Simulation summary

With r2SCAN, we obtain for CaZrPt (F-43m) a heat of formation of -0.49 eV per atom.